Calculated properties

Hf2ZnGe2 (C2/m, No. 12) | DFT (r2SCAN) | principal component of the electric field gradient at the zinc site 2.89 ×10²¹ V/m² | EFG asymmetry (Zn) 0.37 | unsigned quadrupole coupling constant (QCC) of Zn 8.53 MHz | highest-frequency Zn NQR line 2.50 MHz
BaBiBSe4 (C2/m) | r²SCAN+rVV10 | average volume of barium atoms by Bader partitioning 27.6 Å3 | average volume of bismuth atoms by Bader partitioning 26.5 Å3 | average volume of boron atoms by Bader partitioning 7.1 Å3 | average volume of selenium atoms by Bader partitioning 33.7 Å3
ScPdGa5 (P4/mmm) | DFT (r2SCAN) | absorption cross section per particle volume (C_abs/V) for a small sphere immersed in water, 400 to 700 nm 13 μm²/μm³ | absorption cross section per particle volume (C_abs/V) for a small sphere immersed in water, 700 to 1350 nm 4.5 μm²/μm³
Bi(BF4)3 (P63/m) | DFT (r2SCAN) | 6s orbital population per Bi atom (occupied states) 1.9 | occupied Bi 6s band center relative to the valence band maximum -6.84 eV | 6p orbital population per Bi atom (occupied states) 0.9 | occupied Bi 6p band center relative to the valence band maximum -4.86 eV | 2p orbital population per B atom (occupied states) 0.8 | occupied B 2p band center relative to the valence band maximum -4.48 eV
ScMn2Pt9 (P4/mmm) | DFT (r2SCAN) | free-carrier plasma frequency 4.79 eV | square root of the mean-square Fermi velocity 4.18 ×10⁵ m/s | electrical resistivity times electron MFP 10.1 ×10⁻¹⁶ Ω m² | lowest plasma frequency ω_p 4.46 eV | max. plasma freq. 4.94 eV | ρλ along the most favorable axis 9.54 ×10⁻¹⁶ Ω m²
Cu2HfAl (P63/mmc) | DFT (r2SCAN) | absorption cross section per particle volume (C_abs/V) for a small sphere immersed in water, 400 to 700 nm 13 μm²/μm³ | absorption cross section per particle volume (C_abs/V) for a small sphere immersed in water, 700 to 1350 nm 4.8 μm²/μm³
Mg5Pd2Sn4 (Pbam) | DFT (r2SCAN) | nearest-neighbour bond length d(Mg–Pd) 2.72 Å | nearest-neighbour bond length d(Pd–Sn) 2.75 Å | nearest-neighbour bond length d(Mg–Sn) 3.02 Å
Cs5NpO5 (C2/m, No. 12) | r²SCAN+U | E_form -2.08 eV atom⁻¹
LaMnCoP2 (I-4m2) | DFT (r2SCAN) | V/N 16.9 Å³ per atom
CsVHP3O10 (C2/c, No. 15) | hybrid DFT (HSE06) | maximum absolute local magnetic moment on V (atomic-sphere integration) 1.56 μ_B
K3Y2NpTe6 (C2/m, No. 12) | r²SCAN+rVV10 | width of the fully spin-polarized energy window below the VBM 0.64 eV | opposite-spin conduction band edge above the CBM 0.15 eV
C15H17N3OS (P-1, No. 2) | r²SCAN+rVV10 | electron effective mass m_n* (density of states) 6.2 m₀ | conduction band effective density of states N_c at 300 K 3.9e+20 per cm³ | energy separation to the next conduction band 0.03 eV | m_h* 2.2 m₀ | m_dh* 6.6 m₀ | effective density of states at the valence band edge at 300 K 4.2e+20 per cm³
CsPu2F8 (C2/m, No. 12) | hybrid DFT (HSE06) | calculated band gap 0.35 eV
MgIn2P2 (P63/mmc) | hybrid DFT (HSE06) | calculated band gap 0.00 eV
K2La2US6 (C2/m) | r²SCAN+rVV10 | average volume of potassium atoms by Bader partitioning 22.2 Å3 | average volume of lanthanum atoms by Bader partitioning 21.5 Å3 | average volume of uranium atoms by Bader partitioning 19.9 Å3 | average volume of sulfur atoms by Bader partitioning 36.0 Å3
Ta2Pd3S8 (Pbam, No. 55) | DFT (r2SCAN) | calculated minimum direct band gap 1.20 eV | calculated band gap including spin-orbit coupling 1.05 eV
Ti2MoRh9 (P4/mmm, No. 123) | DFT (r2SCAN) | bare Drude plasma energy 5.41 eV | lowest unscreened intraband plasma energy over electric-field directions 4.97 eV | ħω of the lowest plasmon 9.55 eV | LSPR quality factor −ε′/ε″ (λ = 633 nm) 0.00 | percentage of solar radiation absorbed by an opaque slab 32 % | visible transmittance T_vis at a film thickness of 10 nm 7 %
Sc2ZrRh3 (Cmmm, No. 65) | DFT (r2SCAN) | imaginary part of the interband dielectric function at 0.5 eV 60 | imaginary part of the interband dielectric function at 0.75 eV 29 | imaginary part of the interband dielectric function at 1 eV 22 | imaginary part of the interband dielectric function at 1.25 eV 18 | imaginary part of the interband dielectric function at 1.5 eV 15 | imaginary part of the interband dielectric function at 2 eV 11
Rb2AgBiCl6 (I4/m, No. 87) | r²SCAN+rVV10 | average volume of rubidium atoms by Bader partitioning 29.7 Å3 | average volume of silver atoms by Bader partitioning 18.5 Å3 | average volume of bismuth atoms by Bader partitioning 20.0 Å3 | average volume of chlorine atoms by Bader partitioning 32.5 Å3
La2Pt (C2/m, No. 12) | DFT (r2SCAN) | V/N 30.8 Å³ per atom
K2SnP2O7 (P2_1/c, No. 14) | DFT (r2SCAN) | V/N 16.0 Å³ per atom
Sc3Mg2Al (P-3m1, No. 164) | DFT (r2SCAN) | 450 nm reflectance 52 % | 550 nm reflectance 58 % | 633 nm reflectance 58 % | 650 nm reflectance 58 %
AlCl5 (Cm, No. 8) | hybrid DFT (HSE06) | calculated band gap 3.28 eV
CrMn2Ir (P4/mmm, No. 123) | DFT (r2SCAN) | perceptual lightness L* 77 | CIELAB a* 0.00 | b* value 1 | CIELAB chroma 1
CaY2Pt9 (R-3m, No. 166) | DFT (r2SCAN) (remark: metallic, and in good metals electrons carry most of the heat) | bulk modulus divided by modulus of rigidity 3.34 | longitudinal speed of sound 4.13 km s⁻¹ | shear-wave speed c_s 1.91 km s⁻¹ | Debye sound velocity v_D 2.15 km s⁻¹ | Debye temperature T_D 243 K | κ_L,min 0.63 W/(m K)
Pd5AgZn4 (P4/mmm, No. 123) | DFT (r2SCAN) | V/N 14.3 Å³ per atom
AgCuRuF6 (P4_2nm, No. 102) | DFT (r2SCAN) | largest local spin moment inside an integration sphere 0.93 μ_B | energy change from the most favourable altermagnetic order to the most favourable competing order -25 meV per magnetic atom
Mg4Ag3Au2 (C2/m, No. 12) | DFT (r2SCAN) | free-carrier plasma frequency 7.58 eV | square root of the mean-square Fermi velocity 11.9 ×10⁵ m/s | electrical resistivity times electron MFP 10.5 ×10⁻¹⁶ Ω m² | lowest plasma frequency ω_p 7.05 eV | max. plasma freq. 7.86 eV | ρλ along the most favorable axis 9.86 ×10⁻¹⁶ Ω m²
Sr2AuGa (P2_1/m, No. 11) | DFT (r2SCAN) | bulk elastic modulus 36 GPa
Sc2FeCuC (P4/mmm, No. 123) | DFT (r2SCAN) | principal component of the electric field gradient at the copper site 0.39 ×10²¹ V/m² | EFG asymmetry (Cu) 0.00 | unsigned quadrupole coupling constant (QCC) of Cu 2.08 MHz | highest-frequency Cu NQR line 1.04 MHz | principal component of the electric field gradient at the carbon site -1.81 ×10²¹ V/m² | EFG asymmetry (C) 0.00
Li2Tl (Cmcm, No. 63) | DFT (r2SCAN) | ε′(633 nm) -6.8 | ε″(633 nm) 12
Fe5Ga3Sn2 (Cmcm, No. 63) | DFT (r2SCAN) | net magnetic moment μ 1.18 Bohr magnetons per atom